Simulation summary

further O atom added to Mo(110) with an existing O coverage of 10.7 atoms nm⁻², 1.12 nm² cell by rev-vdW-DF2 (remark: this method missed its lab check on clean surfaces; the layer has a lower arrangement that the search missed) => formation energy referenced to gas-phase H2O and H2 -1.35 eV, change in E_ads with respect to the pristine surface (positive = less strongly bound) 0.47 eV
H_i near the SiO2/4H-SiC interface, polar (0001) and (000-1) faces, 1.6 Å into the amorphous SiO2 from interface 1, the Si face, (0001), of 4H-SiC against SiO2, bonded to 1 O at charge +1, bonded to 1 Si at charge -1, Fermi level at the VBM of 4H-SiC, against H2 molecules by r²SCAN (remark: one site in one model; not checked against measurements) => E^f (q = +1) -0.50 eV
near-interfacial V_O in model 2 of an amorphous SiO2/InGaZnO4 bilayer, both layers amorphous, 0.5 Å into the amorphous SiO2 from interface 2, at a site bonded to 1 Si + 2 Zn, Fermi level at the VBM of amorphous InGaZnO4, against O2 molecules by HISS (remark: one site in one model; not checked against measurements) => E^f (q = +1) 2.32 eV
interstitial H near the interface of Hf0.5Zr0.5O2/SiO2 on Si(001), 2.8 Å into the amorphous SiO2 from interface 3, the second interface of SiO2 with Hf0.5Zr0.5O2, bonded to 1 O at charge +1, bonded to 1 Si at charge -1, Fermi level at the VBM of Si, against H2 molecules by r²SCAN (remark: one site in one model; includes a wider rearrangement of the stack; not checked against measurements) => E^f (q = -1) 0.98 eV
CH3CCH2N(CH3)CH3 on the mixed nickel/silicon-terminated NiSi (111) surface by optB88-vdW//rev-vdW-DF2 (remark: the same calculation in rev-vdW-DF2 missed its lab check) => formation energy taking CH4(g), NH3(g) and H2(g) as reference states 2.93 eV
N_O in amorphous In-Ga-Zn-O (In:Ga:Zn = 3:1:2), at an O site originally bonded to Ga at 1.80 Å, In at 2.07 Å, In at 2.24 Å, Fermi level at the conduction band minimum, against ½N2 and ½O2 by HSE (remark: a learned potential made the glass; not checked against measurements, and a related check on crystals missed; one site in one model) => defect formation energy E^f[X^q] for q = +1 4.73 eV, defect formation energy E^f[X^q] for q = -1 4.11 eV
CH3CH2CH2CH adsorbed on Ir(211) by RPBE//rev-vdW-DF2 (remark: the same calculation in rev-vdW-DF2 missed its lab check) => formation energy referenced to gas-phase CH4 and H2 2.87 eV
a-In-Ga-Zn-O (In:Ga:Zn = 10:1:1) containing an O_i defect, at a site where it rests at charge 0 as a peroxide ion, with O bonded to In at 2.29 Å, In at 2.37 Å, and O bonded to Zn at 2.07 Å, In at 2.18 Å, In at 2.30 Å, Fermi level at the conduction band minimum, against ½O2 by r²SCAN (remark: a learned potential made the glass; not checked against measurements, and a related check on crystals missed; a single hole may be bound too weakly; one site in one model) => defect formation energy E^f[X^q] for q = -1 0.26 eV
atomic H adsorbed on Ru(10-15) precovered with 2.4 (EtCp) per nm², 1.69 nm² cell by rev-vdW-DF2 (remark: this method missed its lab check on clean surfaces) => H2(g)-referenced formation energy -0.52 eV
interstitial H in amorphous InGaZnO4 (cooling rate of 3 × 10¹² K/s), mean over 7 sites with 1 Ga + 1 Zn around the site, Fermi level at the conduction band minimum, against ½H2 by HSE (remark: a learned potential made the glass; not checked against measurements) => q = -1 formation energy (hydride-only data for q = -1) 1.21 eV
atomic Al adsorbed on Al-terminated Al3Ta(110) by r2SCAN+rVV10//rev-vdW-DF2 (remark: the same calculation in rev-vdW-DF2 missed its lab check) => formation energy against Al(s) 0.34 eV
MoO2(HBr)NBr adsorbed on the Mo/N-terminated (001) surface of β-Mo2N by rev-vdW-DF2 (remark: this method missed its lab check) => ΔEf (vs. Mo(s), HBr(g), NH3(g), H2O(g), H2(g)) -4.19 eV